Calculated properties

Crystal	Space group	Theory	Result
Mg2BaSe3	Immm	r²SCAN+rVV10	electrons per atom (filled shells, Ba 5p) 6.0; band centre from the valence band top (filled shells, Ba 5p) -12.80 eV; electrons per atom (filled shells, Se 4p) 5.4; band centre from the valence band top (filled shells, Se 4p) -1.97 eV
HgAg2GeTe4	I-42m	r²SCAN+rVV10	electrons per atom (filled shells, Ge 4p) 2.4; electrons per atom (filled shells, Te 5s) 1.8; band centre from the Fermi level (filled shells, Te 5s) -11.50 eV; electrons per atom (filled shells, Te 5p) 4.5; band centre from the Fermi level (filled shells, Te 5p) -2.84 eV
Pd7MnAs2	I4/mmm	DFT-r2SCAN	electrons per atom (filled shells, Mn 3d) 5.4; band centre from the Fermi level (filled shells, Mn 3d) -3.05 eV; electrons per atom (filled shells, Pd 4d) 9.3; band centre from the Fermi level (filled shells, Pd 4d) -3.18 eV; electrons per atom (filled shells, As 4s) 1.6; band centre from the Fermi level (filled shells, As 4s) -12.27 eV
K3Ce3PaS8	R-3m	r²SCAN+rVV10	electrons per atom (filled shells, K 3p) 6.0; band centre from the valence band top (filled shells, K 3p) -14.72 eV; electrons per atom (filled shells, Ce 5d) 1.7; electrons per atom (filled shells, Ce 4f) 1.2; band centre from the valence band top (filled shells, Ce 4f) -0.60 eV; electrons per atom (filled shells, Pa 6d) 2.4
Pt2SrGeSb	P2_1/m	DFT-r2SCAN	electrons per atom (filled shells, Sb 5s) 1.7; band centre from the Fermi level (filled shells, Sb 5s) -10.12 eV; electrons per atom (filled shells, Sb 5p) 3.6; band centre from the Fermi level (filled shells, Sb 5p) -3.93 eV
W7V2	P-3m1	DFT-r2SCAN	electrons per atom (filled shells, V 3d) 3.9; band centre from the Fermi level (filled shells, V 3d) -1.85 eV; electrons per atom (filled shells, W 5d) 5.0; band centre from the Fermi level (filled shells, W 5d) -2.78 eV
Pt5LaSb	R-3	DFT-r2SCAN	electrons per atom (filled shells, La 5d) 2.1; band centre from the Fermi level (filled shells, La 5d) -3.34 eV; electrons per atom (filled shells, La 4f) 0.2; band centre from the Fermi level (filled shells, La 4f) -2.07 eV; electrons per atom (filled shells, Pt 5d) 9.0; band centre from the Fermi level (filled shells, Pt 5d) -3.21 eV
Eu3P6O6N8	P-3	DFT-r2SCAN	electrons per atom (filled shells, O 2p) 4.8; band centre from the valence band top (filled shells, O 2p) -7.03 eV; electrons per atom (filled shells, N 2p) 3.9; band centre from the valence band top (filled shells, N 2p) -6.56 eV
RbGe3As3	Pnma	r²SCAN+rVV10	electrons per atom (filled shells, Rb 4p) 6.0; band centre from the valence band top (filled shells, Rb 4p) -12.11 eV; electrons per atom (filled shells, Ge 4s) 1.5; band centre from the valence band top (filled shells, Ge 4s) -8.46 eV; electrons per atom (filled shells, Ge 4p) 2.5; electrons per atom (filled shells, As 4s) 1.6
Ga2ZnPt4Sc	P4/mmm	DFT-r2SCAN	electrons per atom (filled shells, Ga 4s) 1.2; band centre from the Fermi level (filled shells, Ga 4s) -7.60 eV; electrons per atom (filled shells, Ga 4p) 2.5; band centre from the Fermi level (filled shells, Ga 4p) -4.44 eV
Al15Ga4AuLa5	I4mm	DFT-r2SCAN	electrons per atom (filled shells, La 5d) 2.2; band centre from the Fermi level (filled shells, La 5d) -2.48 eV; electrons per atom (filled shells, La 4f) 0.2; band centre from the Fermi level (filled shells, La 4f) -1.45 eV; electrons per atom (filled shells, Au 5d) 9.5; band centre from the Fermi level (filled shells, Au 5d) -5.92 eV
Na4B2O5	C2/c	DFT-r2SCAN	electrons per atom (filled shells, B 2p) 1.1; band centre from the valence band top (filled shells, B 2p) -4.03 eV; electrons per atom (filled shells, O 2p) 5.1; band centre from the valence band top (filled shells, O 2p) -2.29 eV